DFT results

HISS predicts that Ga on Mg's site in MgO (Fm-3m) (net spin 1 μB at charge 0 and 0 μB at charge -1) (remark: one charge is never the lowest (negative U)) has a ΔQ (0/-1) of 1.50 amu^½ Å and a largest single-atom relaxation between charge states 0 and -1 of 0.13 angstrom.
HSE predicts that S on C's site next to interstitial C in 4H-SiC (P63mc) (on the hexagonal site of C, net spin 1 μB at charge +1 and 0 μB at charge 0, in a metastable form at charge 0) has a ΔQ (+1/0) of 1.81 amu^½ Å and a largest single-atom relaxation between charge states +1 and 0 of 0.25 angstrom.
r²SCAN predicts that Sr on Hf's site in HfZrO4 (Pc) (net spin 0 μB at charge 0 and 1 μB at charge -1) (remark: one charge is never the lowest (negative U)) has a ΔQ (0/-1) of 6.50 amu^½ Å and a largest single-atom relaxation between charge states 0 and -1 of 0.40 angstrom.
HSE predicts that a tin substitutional adjacent to the hydrogen interstitial (Sn_C–H_i) in diamond (carbon) (net spin 1 μB at charge 0 and 0 μB at charge -1) (remark: the pair isn't bound at some charges) has a ΔQ (0/-1) of 0.90 amu^½ Å and a largest single-atom relaxation between charge states 0 and -1 of 0.20 angstrom.
HSE gives interstitial O near the amorphous-SiO2-on-amorphous-InGaZnO4 interface (model 2) (0.4 Å into the amorphous SiO2 from interface 2, bonded to 2 O at charge +2, bonded to 1 Si + 2 Zn at charge -2) (remark: one site in one model; includes a wider rearrangement of the stack; this method missed its lab check; includes rebonding) a ΔQ (0/-1) of 19.6 amu^½ Å.
HSE gives interstitially incorporated O close to where the SiO2 film meets the 4H-SiC(11-20) substrate (0.8 Å into the amorphous SiO2 from interface 1, bonded to 2 Si at charge 0, bonded to 2 Si at charge -2) (remark: one site in one model; includes a wider rearrangement of the stack; the defect moves or rebonds away from this site; not converged with the cell's size; its depth differs with its charge; this method missed its lab check; includes rebonding) a ΔQ (0/-2) of 19.6 amu^½ Å.
HISS predicts that N on O's site in bixbyite In2O3 (Ia-3) (net spin 0 μB at charge +5 and 1 μB at charge +4) (remark: it has rearranged away from the named sites; an unsure charge correction; the same atoms are lower as another defect) has a ΔQ (+5/+4) of 3.55 amu^½ Å and a largest single-atom relaxation between charge states +5 and +4 of 0.20 angstrom.
r²SCAN gives a cobalt-on-lanthanum substitution (Co_La) in hexagonal lanthanum oxide (net spin 5 μB at charge +1 and 4 μB at charge 0) a ΔQ (+1/0) of 2.39 amu^½ Å and a largest single-atom relaxation between charge states +1 and 0 of 0.13 angstrom.
HSE gives V_Ga near the HfO2/(0001)-oriented GaN interface (0.9 Å into the GaN from interface 1, the Ga face, (0001), of GaN against HfO2, at a site bonded to 3 N + 1 O) (remark: one site in one model; the defect moves or rebonds away from this site; includes a wider rearrangement of the stack; not converged with the cell's size; this method missed its lab check; includes rebonding) a ΔQ (+1/-2) of 33.5 amu^½ Å.
HISS gives a lanthanum-on-hafnium substitution (La_Hf) in hafnon (hafnium silicate) (net spin 1 μB at charge 0 and 0 μB at charge -1) a ΔQ (0/-1) of 3.86 amu^½ Å and a largest single-atom relaxation between charge states 0 and -1 of 0.41 angstrom.
HSE gives C on Si's site next to Ti on Si's site in beta-Si3N4 (P63/m) (net spin 1 μB at charge +1 and 0 μB at charge 0, in a metastable form at charge 0) a ΔQ (+1/0) of 1.30 amu^½ Å and a largest single-atom relaxation between charge states +1 and 0 of 0.16 angstrom.
HSE predicts that In on Hf's site near the interface of amorphous HfO2 on amorphous InGaZn4O7 (2.6 Å into the amorphous HfO2 from interface 1, at a site bonded to 7 O) (remark: one site in one model; a metastable level; involves a charge at which the stack's own anions bond to each other; this method missed its lab check; includes rebonding) has a ΔQ (+1/0) of 6.5 amu^½ Å.
r²SCAN predicts that a magnesium-on-hafnium substitution (Mg_Hf) in ferroelectric orthorhombic hafnium oxide (net spin 0 μB at charge 0 and 1 μB at charge -1) (remark: one charge is never the lowest (negative U)) has a ΔQ (0/-1) of 5.74 amu^½ Å and a largest single-atom relaxation between charge states 0 and -1 of 0.90 angstrom.
DD-r2SCAN gives a germanium monovacancy (V_Ge) in rutile germanium dioxide (P4_2/mnm) (net spin 2 μB at charge 0 and 1 μB at charge -1) (remark: the same atoms are lower as another defect) a ΔQ (0/-1) of 2.32 amu^½ Å and a largest single-atom relaxation between charge states 0 and -1 of 0.17 angstrom.
DD-r2SCAN gives a tin substitutional adjacent to a zinc substitutional (Sn_Si–Zn_Si) in silicon (net spin 0 μB at charge 0 and 1 μB at charge -1) a ΔQ (0/-1) of 1.17 amu^½ Å and a largest single-atom relaxation between charge states 0 and -1 of 0.06 angstrom.
DD-r2SCAN predicts that Si on Al's site in alpha-Al2O3 (R-3c) (net spin 1 μB at charge -2 and 0 μB at charge -3) has a ΔQ (-2/-3) of 5.45 amu^½ Å and a largest single-atom relaxation between charge states -2 and -3 of 0.79 angstrom.